According to r2SCAN+rVV10, (Al, Ta) co-doped monoclinic Hf0.5Zr0.5O2 (P21/c) with 6.25% Al and 6.25% Ta on the cation sites (cell and ions relaxed to zero stress, single Hf14Zr14Al2Ta2O64 SQS cell) has a direction-averaged clamped-strain static permittivity of 18.9, a lowest principal low-frequency permittivity at constant strain, electronic plus ionic of 15.7, a median principal value of the static relative permittivity tensor, constant strain of 19.8 and a largest principal static ε_r at constant strain of 21.3.

According to DFT-r2SCAN, O-deficient, Er-doped monoclinic HfO2 (P21/c), 6.25% of cation sites holding Er and 1.56% of O sites empty for charge neutrality (coherent with the (001) plane of the polar phase at -2% biaxial strain, in its own most stable orientation, one SQS supercell (Hf30Er2O63)) (remark: not checked against measurements) has a direction-averaged clamped-strain static permittivity of 16.5, a clamped out-of-plane static dielectric constant with the long axis normal to the film and the 2-fold axis in-plane of 14.6, a mean high-frequency relative permittivity of 4.52, a lowest principal low-frequency permittivity at constant strain, electronic plus ionic of 14.2, a median principal value of the static relative permittivity tensor, constant strain of 17.4 and a largest principal static ε_r at constant strain of 18.0.

At the DFT-PBEsol level, monoclinic (P21/c) HfO2 with In on 6.25% of the cation sites and compensating vacancies on 1.56% of the O sites (stress-free, one quasi-random Hf30In2O63 cell) shows a direction-averaged clamped-strain static permittivity of 18.0, a lowest principal low-frequency permittivity at constant strain, electronic plus ionic of 14.9, a median principal value of the static relative permittivity tensor, constant strain of 18.7 and a largest principal static ε_r at constant strain of 20.3.

According to DFT (LDA), a (001) TiO2/HfO2 SL (anatase) (1 and 1 cation planes in turn, stress-free, space group C2, the ideal anatase cell's axes a ≤ b, single domain at 0 K and fixed strain) (remark: the same calculation in r2SCAN+rVV10 missed its lab check; the cell is polar, so this may be a frozen ferroelectric's response) has an avg. static dielectric constant κ of 48.5, an ε_⊥(ω = 0) normal to the layers of 21.9, an a-axis static dielectric constant of 61.6, a static κ along the b axis of 61.6 and a static permittivity ε_c of 22.2.

At the r2SCAN+rVV10 level, P21/c ZrO2 with 6.25% of the cations replaced by Ce (coherent with the (001) plane of the polar phase at +3% biaxial strain, in its own most stable orientation, one SQS supercell (Zr30Ce2O64)) (remark: not checked against measurements) shows a direction-averaged clamped-strain static permittivity of 20.9, a static relative permittivity perpendicular to the film, strain fixed, long and twofold axes in-plane of 23.0, a mean high-frequency relative permittivity of 4.97, a lowest principal low-frequency permittivity at constant strain, electronic plus ionic of 17.8, a median principal value of the static relative permittivity tensor, constant strain of 21.9 and a largest principal static ε_r at constant strain of 23.0.

At the DFT-PBEsol level, tetragonal P42/nmc Hf0.5Zr0.5O2 with Si substituting 6.25% of the cations (coherent with the (111) plane of the polar phase at -2% biaxial strain, in its own most stable orientation, one SQS supercell (Hf15Zr15Si2O64)) (remark: the same calculation in r2SCAN+rVV10 missed its lab check; the tetragonal cell is distorted, and is tetragonal only on average) shows a direction-averaged clamped-strain static permittivity of 29.9, a static ε^S_33 in the film frame, fourfold axis at ~55° to the film normal of 27.5, a lowest principal low-frequency permittivity at constant strain, electronic plus ionic of 20.1, a median principal value of the static relative permittivity tensor, constant strain of 28.0 and a largest principal static ε_r at constant strain of 41.7.

At the DFT-PBEsol level, boron-doped ZrO2 in the polar Pca2_1 phase, B on 12.5% of cation sites with compensating V_O on 3.12% of O sites (cell and ions relaxed to zero stress, single Zr28B4O62 SQS cell) (remark: the polar phase is strongly distorted) shows a direction-averaged clamped-strain static permittivity of 24.6, a static relative permittivity ε_r along the long axis a at constant strain of 20.5, a clamped static relative permittivity along b of 24.6 and a static k value along the polar c axis at fixed strain of 28.5.

According to DFT (LDA), tetragonal (P42/nmc) Hf0.5Zr0.5O2:Y,H with Y at a cation-site fraction of 3.12% and H at an anion-site fraction of 1.56% (cell and ions relaxed to zero stress, single Zr16Hf15YO63H SQS cell) (remark: the same calculation in r2SCAN+rVV10 missed its lab check; functionals disagree widely) has a direction-averaged clamped-strain static permittivity of 45.6, a lowest principal low-frequency permittivity at constant strain, electronic plus ionic of 19.7, a median principal value of the static relative permittivity tensor, constant strain of 57.5 and a largest principal static ε_r at constant strain of 59.5.

At the DFT-PBEsol level, La,Ce-codoped m-HfO2 (P21/c), 12.5% La and 6.25% Ce per cation site, compensating V_O on 3.12% of O sites (cell and ions relaxed to zero stress, single Hf26La4Ce2O62 SQS cell) shows a direction-averaged clamped-strain static permittivity of 21.2, a lowest principal low-frequency permittivity at constant strain, electronic plus ionic of 18.2, a median principal value of the static relative permittivity tensor, constant strain of 22.1 and a largest principal static ε_r at constant strain of 23.2.

According to DFT-r2SCAN, polar orthorhombic (Pca21) ZrO2 with Cr on 12.5% of the cation sites and compensating vacancies on 3.12% of the O sites (stress-free, one quasi-random Zr28Cr4O62 cell) has a direction-averaged clamped-strain static permittivity of 25.3, a static relative permittivity ε_r along the long axis a at constant strain of 22.1, a clamped static relative permittivity along b of 25.6 and a static k value along the polar c axis at fixed strain of 28.0.

At the DFT-PBEsol level, O-deficient, Ga-doped monoclinic ZrO2 (P21/c), 6.25% of cation sites holding Ga and 1.56% of O sites empty for charge neutrality (coherent with the (001) plane of the polar phase at +3% biaxial strain, in its own most stable orientation, one SQS supercell (Zr30Ga2O63)) (remark: not checked against measurements) shows a direction-averaged clamped-strain static permittivity of 20.6, a static relative permittivity perpendicular to the film, strain fixed, long and twofold axes in-plane of 22.5, a mean high-frequency relative permittivity of 5.20, a lowest principal low-frequency permittivity at constant strain, electronic plus ionic of 17.7, a median principal value of the static relative permittivity tensor, constant strain of 21.2 and a largest principal static ε_r at constant strain of 22.8.

According to r2SCAN+rVV10 with PBEsol's Born charges and ε∞, rutile TiO2 with 2 Ti replaced by Hf in a supercell of 8 formula units (one quasi-random cell, stress-free, space group P1, the ideal rutile cell's axes a ≤ b, single domain at 0 K and fixed strain) (remark: this method missed its lab check; the cell is polar, so this may be a frozen ferroelectric's response; undoped rutile TiO2 comes out much too soft) has an avg. static dielectric constant κ of 96.6, an a-axis static dielectric constant of 93.3, a static κ along the b axis of 102 and a static permittivity ε_c of 94.1.

According to DFT-HSE06, t-phase HfO2 (P42/nmc) with 6.25% Sc (cation-site basis) and 1.56% compensating O vacancies (O-site basis) (cell and ions relaxed to zero stress, single Hf30Sc2O63 SQS cell) (remark: the same calculation in r2SCAN+rVV10 missed its lab check; functionals disagree widely) has a direction-averaged clamped-strain static permittivity of 87.3, a lowest principal low-frequency permittivity at constant strain, electronic plus ionic of 18.5, a median principal value of the static relative permittivity tensor, constant strain of 99.2 and a largest principal static ε_r at constant strain of 144.2.

At the DFT-r2SCAN level, polar orthorhombic (Pca21) ZrO2 with N on 3.12% of the anion sites and compensating vacancies on 1.56% of the O sites (stress-free, Zr32O61N2 cell) shows a direction-averaged clamped-strain static permittivity of 25.7, a static relative permittivity ε_r along the long axis a at constant strain of 22.1, a clamped static relative permittivity along b of 27.0 and a static k value along the polar c axis at fixed strain of 28.2.

According to DFT-PBEsol, anatase TiO2 with 1 Ti replaced by Si in a supercell of 8 formula units (stress-free, space group P-42m, the ideal anatase cell's axes a ≤ b, single domain at 0 K and fixed strain) (remark: the same calculation in r2SCAN+rVV10 missed its lab check) has an avg. static dielectric constant κ of 38.8, an a-axis static dielectric constant of 45.6, a static κ along the b axis of 45.6 and a static permittivity ε_c of 25.2.

According to DFT-r2SCAN, HfO2:Zr (space group P42/nmc, 75 at.% Zr on a cation basis, dopants successively filling neighboring cation planes ⊥ the polar phase's a axis) (no applied stress or strain, modeled with a Zr24Hf8O64 cell) (remark: the same calculation in r2SCAN+rVV10 missed its lab check; functionals disagree widely) has a direction-averaged clamped-strain static permittivity of 73.1, a lowest principal low-frequency permittivity at constant strain, electronic plus ionic of 17.7, a median principal value of the static relative permittivity tensor, constant strain of 99.1 and a largest principal static ε_r at constant strain of 102.6.